We ran HSE on a nearest-neighbor Al_Hf–La_Hf pair in monoclinic HfO2 (No. 14) and found that its total magnetization for charge state q = -2 is 0 μ_B.